Calculated properties

| crystal | symmetry | functional | bulk modulus K [GPa] |
|---|---|---|---|
| tetragonal Y5SbTe4 | I4/m | DFT-PBEsol | 68 |
| Sr2LaBiO6 | P21/c | r2SCAN+rVV10 | 121 |
| orthorhombic LiNi2Cu3 | Pmma | r2SCAN+rVV10 | 132 |
| tetragonal ZrIn | P4/mmm | r2SCAN+rVV10 | 104 |
| triclinic Sc7TaB24O48 | P1 | DFT-r2SCAN | 43 |
| tetragonal Zr2AgCd | P4mm | DFT-r2SCAN | 94 |
| tetragonal TiCuGa2 | P4/mmm | r2SCAN+rVV10 | 135 |
| hexagonal Hf3GaC2 | P6_3/mmc | DFT-PBEsol | 169 |
| hexagonal YScIn | P6_3/mmc | r2SCAN+rVV10 | 64 |
| LaRu2GeN | Cmcm | DFT-r2SCAN | 172 |
| trigonal ScInTe3 | P3m1 | r2SCAN+rVV10 | 29 |
| monoclinic MgHf5N6 | C2/m | DFT-r2SCAN | 261 |
| MnNi3Ga | C2/c | DFT-r2SCAN | 174 |
| monoclinic YP3O9 | Cc | DFT-r2SCAN | 35 |
| Zr2CrFe3 | Amm2 | DFT-r2SCAN | 119 |
| monoclinic Na2Mn2C12O12·2H2O | P2_1/c | DFT-r2SCAN | 42 |